ordered GeS1.5Te0.5 (P3m1); PBE+D3(BJ); density of states within about 0.2 eV of the Fermi level: 0.378 states/eV per atom
ordered Sn1.5Ge0.5Pb (Imm2); RPBE; density of states within about 0.2 eV of the Fermi level: 0.200 states/eV per atom
SbGa2AlN4 (P-42m); LDA; density of states within about 0.2 eV of the Fermi level: 0.290 states/eV per atom
VHfSSe3 (P3m1), uniaxial ε_[11-20] = +2%, ε⊥ = 0; PBE+D3(BJ); density of states within about 0.2 eV of the Fermi level: 0.312 states/eV per atom; spin polarisation near the Fermi level: 70.45 %; largest spin moment on one atom: 1.208 μB; energy relative to the unstrained cell: 2.815 meV/atom; uniaxial stress, positive in tension: 2.155 GPa
Ga2AsBi (P-4m2); LDA (VWN); density of states within about 0.2 eV of the Fermi level: 0.426 states/eV per atom; mean Fermi velocity: 9.497 10⁵ m/s
RhCu3 (Cmmm), biaxially strained by -0.75% in the (001) plane; r2SCAN; density of states within about 0.2 eV of the Fermi level: 0.676 states/eV per atom; mean Fermi velocity: 4.137 10⁵ m/s
Ag5CuIn2 (Pmm2); PBE; density of states within about 0.2 eV of the Fermi level: 0.320 states/eV per atom
Nb2SiC (P4/mmm), (001) in-plane biaxial strain of +2%, no out-of-plane cell relaxation; PBE+SOC; density of states within about 0.2 eV of the Fermi level: 0.558 states/eV per atom; mean Fermi velocity: 5.393 10⁵ m/s